DFT results

compound; system; method; oxygen–hydrogen bond length for the most positive hydrogen [angstrom]; zero point energy E_ZP [kJ/mol]; coordination number of tungsten
[WO₃F(OH)]²⁻(aq); distorted trigonal bipyramidal, singlet; B3LYP-D4/C-PCM with no outer waters; 0.970; 61.4; 5